We ran PBE on HfZrTi2Si8 [Cm] and found that its lattice constant a is 7.236 Å, its lattice constant b is 7.245 Å and its lattice constant c is 7.314 Å. We ran PBEsol on neutral Te_Cd in cubic Cd4TeSe3 [P-43m] (32-atom supercell, referenced to the pure elements) and found that its formation energy is 2.5 eV. We ran PBE on the (001) surface of SnGeO4 [P21/c] (10.3 Å film) and found that its mean distance to the nearest neighbour is 1.884 Å, its distance between the film's outermost nuclei is 9.637 Å and its shortest distance between two atoms is 1.769 Å. When the (100) surface of orthorhombic tin silicide (SnSi3) [Pmn21] (film thickness: 4.0 Å, termination: H) is calculated with r2SCAN, the electron affinity is 3.0 eV. When trigonal GeSi3C3Sn [P3m1] is calculated with GFN1-xTB (tight binding), the density of states within about 0.4 eV of the Fermi level is 0.126 states/eV per atom. When a (111) thin film of Au (approx. thickness 7 Å, Fe instead of the outermost Au) is calculated with revPBE, the density of states within about 0.2 eV of the Fermi level is 1.372 states/eV per atom, the spin polarisation near the Fermi level is -76.51 % and the largest spin moment on one atom is 3.086 μB. When the (11-20) surface of CuPt-ordered InAlP2 [R3m] (4.0 Å film) is calculated with LDA, the electron affinity is 3.8 eV. When CuAu-ordered GaAlN2 [P-4m2] is calculated with PBEsol, the computed widest gap near the Fermi level is 2.674 eV and the computed gap between filled and empty levels is 2.674 eV. We ran PBE on the (001) surface of tetragonal zirconium vanadium silicide (ZrVSi) [P4/nmm] (14.5 Å thin film) and found that its surface energy is 2.0 J/m2. When neutral Va_Pd in monoclinic platinum palladium telluride (PtPdTe4) [P21/c] (24-atom supercell, referenced to the pure elements) is calculated with r2SCAN+rVV10 (remark: doubtful), the formation energy is 0.8 eV. We ran RPBE on trigonal K2BiAsSnS6 [P3] (remark: doubtful: it includes the strain energy of another functional's geometry) and found that its energy of mixing from K2As2SnS6 and K2Bi2SnS6 in the P-3 structure is 25.91 meV/atom. We ran PBEsol on Cl substituting for S (next to 2 Hf and 1 Sn) in a sheet of HfSnS4 (12.5% Cl) and found that its density of states within about 0.4 eV of the Fermi level is 0.159 states/eV per atom. When hexagonal NbWS2Se2 [P-6m2] is calculated with LDA, the density of states within about 0.4 eV of the Fermi level is 0.402 states/eV per atom. When a neutral Ta vacancy in CrTaO4 [Cmmm] (24-atom cell) is calculated with PBEsol, the density of states within about 0.4 eV of the Fermi level is 0.319 states/eV per atom, the spin polarisation near the Fermi level is 99.82 %, the net spin moment of the cell is 6.999 μB and the largest spin moment on one atom is 1.967 μB. When B_N (site 1 of 2) in orthorhombic Hf4CN3 [Cmmm] (with 16.7% boron) is calculated with PBEsol, the density of states within about 0.4 eV of the Fermi level is 0.228 states/eV per atom. We ran r2SCAN on tetragonal La2Co2O3Se2 [I4/mmm] (remark: not the ground state) and found that its net magnetic moment is 0.7 μB/atom. We ran TPSS on orthorhombic tungsten molybdenum nitride (WMoN2) [Pmm2] and found that its density of states within about 0.4 eV of the Fermi level is 0.539 states/eV per atom. When the (100) surface of MoGeSi [I4mm] (6.6 Å film) is calculated with PBE, the surface energy is 2.2 J/m2. We ran LDA on LaIr2 [Fd-3m] and found that its density of states within about 0.4 eV of the Fermi level is 0.721 states/eV per atom. When a neutral Ga-on-Se antisite in a sheet of GaSe (36-atom cell, Ga-rich) is calculated with PBEsol, the formation energy is 2.0 eV. We ran HSE06+D3(BJ)-ATM on neutral Va_Zn (site 1 of 3) in trigonal magnesium zinc oxide (MgZnO2) [P3m1] (48-atom simulation cell) and found that its computed widest gap near the Fermi level is 3.723 eV, its computed gap between filled and empty levels is 0.000 eV, its net spin moment of the cell is 2 μB and its largest spin moment on one atom is 0.223 μB. In experiments on Mg0.5Zn0.5O (alloy), the band gap is 4.5 eV (film). When bcc Fe is calculated with PBE, the density of states within about 0.2 eV of the Fermi level is 0.923 states/eV per atom, the mean Fermi velocity is 4.121 10⁵ m/s, the spin polarisation near the Fermi level is 48.03 % and the largest spin moment on one atom is 2.175 μB. Experimentally, it has an ordered moment of 2.22 μB (bcc, for Fe, polarised neutron diffraction). When the (100) surface of orthorhombic titanium niobium oxide (TiNbO4) [Cmmm] (9.9 Å thin film) is calculated with SevenNet-l3i5 (machine-learned potential), the surface energy is 0.8 J/m2. When the (001) surface of tetragonal TiAu2 intermetallic [I4/mmm] (16.9 Å thin film) is calculated with PBEsol, the net magnetic moment is 0.1 μB/atom.